First-principles data

compound & space group & case & method & density of states N(E) averaged over approximately EF ± 0.4 eV [states/eV per atom] \\
\hline
Pt7Ag6 & R-3m & neutral Ag-on-Pt antisite (6-fold site), 52-atom cell & r²SCAN & 0.480 \\